Calculated properties

monoclinic Ba<sub>2</sub>Pd<sub>6</sub>BiTe (space group #12)
functional: r2SCAN+rVV10
field gradient Vzz (Ba): 3.65 ×10²¹ V/m²
field gradient's asymmetry (Ba): 0.66
quadrupole coupling size (Ba): 20.8 MHz
highest NQR line (Ba): 11.1 MHz
field gradient Vzz (Bi): 16.4 ×10²¹ V/m²
field gradient's asymmetry (Bi): 0.14

Pb2HfO6 (space group P42/mnm)
functional: r²SCAN
field gradient Vzz (Pb): 13.4 ×10²¹ V/m²
field gradient's asymmetry (Pb): 0.16
field gradient Vzz (Hf): 17.7 ×10²¹ V/m²
field gradient's asymmetry (Hf): 0.48
quadrupole coupling size (Hf): 1443 MHz
highest NQR line (Hf): 302 MHz

orthorhombic CaRhGa<sub>2</sub> (space group #62)
functional: r²SCAN
field gradient Vzz (Ca): 2.76 ×10²¹ V/m²
field gradient's asymmetry (Ca): 0.87
quadrupole coupling size (Ca): 2.72 MHz
highest NQR line (Ca): 0.535 MHz
field gradient Vzz (Rh): 3.96 ×10²¹ V/m²
field gradient's asymmetry (Rh): 0.86

orthorhombic Ac<sub>2</sub>NI<sub>2</sub>Cl (space group #72)
functional: r2SCAN+rVV10
field gradient Vzz (I): -7.17 ×10²¹ V/m²
field gradient's asymmetry (I): 0.92
quadrupole coupling size (I): 119 MHz
highest NQR line (I): 32.0 MHz
field gradient Vzz (Cl): 3.38 ×10²¹ V/m²
field gradient's asymmetry (Cl): 0.28

tetragonal Al (space group #139)
functional: r²SCAN
field gradient Vzz (Al): -0.72 ×10²¹ V/m²
field gradient's asymmetry (Al): 0.00
quadrupole coupling size (Al): 2.54 MHz
highest NQR line (Al): 0.761 MHz

orthorhombic CsGaGeSe<sub>3</sub> (space group #63)
functional: r2SCAN+rVV10
field gradient Vzz (Cs): 6.78 ×10²¹ V/m²
field gradient's asymmetry (Cs): 0.31
quadrupole coupling size (Cs): 0.563 MHz
highest NQR line (Cs): 0.119 MHz
field gradient Vzz (Ga): -6.81 ×10²¹ V/m²
field gradient's asymmetry (Ga): 0.32

tetragonal Y<sub>2</sub>ZrCo<sub>2</sub> (space group #127)
functional: r²SCAN
field gradient Vzz (Co): 3.45 ×10²¹ V/m²
field gradient's asymmetry (Co): 0.42
quadrupole coupling size (Co): 35.0 MHz
highest NQR line (Co): 7.37 MHz

PdCu2Au9 (space group P4/mmm)
functional: r²SCAN
field gradient Vzz (Cu): -0.05 ×10²¹ V/m²
field gradient's asymmetry (Cu): 0.00
quadrupole coupling size (Cu): 0.259 MHz
highest NQR line (Cu): 0.130 MHz

Ag2W2O7 (space group C2/m)
functional: r²SCAN
field gradient Vzz (Ag): -3.68 ×10²¹ V/m²
field gradient's asymmetry (Ag): 0.46
field gradient Vzz (W): 24.3 ×10²¹ V/m²
field gradient's asymmetry (W): 0.47

monoclinic Pd<sub>2</sub>Cu<sub>3</sub>Zn<sub>4</sub> (space group #12)
functional: r²SCAN
field gradient Vzz (Pd): 3.31 ×10²¹ V/m²
field gradient's asymmetry (Pd): 0.47
quadrupole coupling size (Pd): 52.9 MHz
highest NQR line (Pd): 15.3 MHz

tetragonal LiTl<sub>2</sub>AgSe<sub>4</sub> (space group #82)
functional: r2SCAN+rVV10
field gradient Vzz (Li): 0.019 ×10²¹ V/m²
field gradient's asymmetry (Li): 0.00
quadrupole coupling size (Li): 0.019 MHz
highest NQR line (Li): 0.009 MHz
field gradient Vzz (Ag): 0.50 ×10²¹ V/m²
field gradient's asymmetry (Ag): 0.00

Mn3CP (space group Cmcm)
functional: r²SCAN
field gradient Vzz (C): -1.32 ×10²¹ V/m²
field gradient's asymmetry (C): 0.70
field gradient Vzz (P): -0.21 ×10²¹ V/m²
field gradient's asymmetry (P): 0.11